Simulation summary

gaseous Al(NMe2), name: (dimethylamido)aluminium; G0W0@ωB97X-D3(BJ)//ωB97X-D3(BJ) (remark: not checked against measurements); vertical ionization energy from occupied level 8 (counted from the HOMO, degenerate levels as one) 16.2 eV; vertical ionization energy from occupied level 9 (counted from the HOMO, degenerate levels as one) 20.2 eV; vertical ionization energy from occupied level 10 (counted from the HOMO, degenerate levels as one) 23.0 eV; vertical ionization energy from occupied level 11 (counted from the HOMO, degenerate levels as one) 27.3 eV
gaseous MgH(NHMe), name: hydrido(methylamido)magnesium; G0W0@ωB97X-D3(BJ)//ωB97X-D3(BJ) (remark: not checked against measurements); vertical ionization energy from occupied level 8 (counted from the HOMO, degenerate levels as one) 25.9 eV
gaseous SnH(NH2)3, name: triamidohydridotin; G0W0@ωB97X-D3(BJ)//ωB97X-D3(BJ) (remark: not checked against measurements); vertical ionization energy from occupied level 8 (counted from the HOMO, degenerate levels as one) 16.9 eV; vertical ionization energy from occupied level 9 (counted from the HOMO, degenerate levels as one) 26.1 eV
gaseous GaCpCl2, name: dichloro(cyclopentadienyl)gallium; G0W0@ωB97X-D3(BJ)//ωB97X-D3(BJ) (remark: not checked against measurements); vertical ionization energy from occupied level 8 (counted from the HOMO, degenerate levels as one) 14.3 eV; vertical ionization energy from occupied level 9 (counted from the HOMO, degenerate levels as one) 14.3 eV; vertical ionization energy from occupied level 10 (counted from the HOMO, degenerate levels as one) 15.8 eV; vertical ionization energy from occupied level 11 (counted from the HOMO, degenerate levels as one) 18.0 eV; vertical ionization energy from occupied level 12 (counted from the HOMO, degenerate levels as one) 18.6 eV; vertical ionization energy from occupied level 13 (counted from the HOMO, degenerate levels as one) 23.0 eV
gaseous Te(NH2)(NHtBu), name: amido(tert-butylamido)tellurium; G0W0@ωB97X-D3(BJ)//ωB97X-D3(BJ) (remark: not checked against measurements); vertical ionization energy from occupied level 8 (counted from the HOMO, degenerate levels as one) 13.3 eV; vertical ionization energy from occupied level 9 (counted from the HOMO, degenerate levels as one) 14.0 eV; vertical ionization energy from occupied level 10 (counted from the HOMO, degenerate levels as one) 14.6 eV; vertical ionization energy from occupied level 11 (counted from the HOMO, degenerate levels as one) 15.4 eV; vertical ionization energy from occupied level 12 (counted from the HOMO, degenerate levels as one) 16.1 eV; vertical ionization energy from occupied level 13 (counted from the HOMO, degenerate levels as one) 16.5 eV
gaseous InMe2(OCH2CF3), name: dimethyl(2,2,2-trifluoroethoxo)indium; G0W0@ωB97X-D3(BJ)//ωB97X-D3(BJ) (remark: not checked against measurements); vertical ionization energy from occupied level 8 (counted from the HOMO, degenerate levels as one) 14.9 eV; vertical ionization energy from occupied level 9 (counted from the HOMO, degenerate levels as one) 15.1 eV; vertical ionization energy from occupied level 10 (counted from the HOMO, degenerate levels as one) 15.2 eV; vertical ionization energy from occupied level 11 (counted from the HOMO, degenerate levels as one) 15.7 eV; vertical ionization energy from occupied level 12 (counted from the HOMO, degenerate levels as one) 16.2 eV; vertical ionization energy from occupied level 13 (counted from the HOMO, degenerate levels as one) 16.8 eV
gaseous GaF3(SMe2), name: (dimethyl sulfide)trifluorogallium; G0W0@ωB97X-D3(BJ)//ωB97X-D3(BJ) (remark: not checked against measurements); vertical ionization energy from occupied level 8 (counted from the HOMO, degenerate levels as one) 14.9 eV; vertical ionization energy from occupied level 9 (counted from the HOMO, degenerate levels as one) 15.8 eV; vertical ionization energy from occupied level 10 (counted from the HOMO, degenerate levels as one) 16.2 eV; vertical ionization energy from occupied level 11 (counted from the HOMO, degenerate levels as one) 16.4 eV; vertical ionization energy from occupied level 12 (counted from the HOMO, degenerate levels as one) 16.8 eV; vertical ionization energy from occupied level 13 (counted from the HOMO, degenerate levels as one) 17.3 eV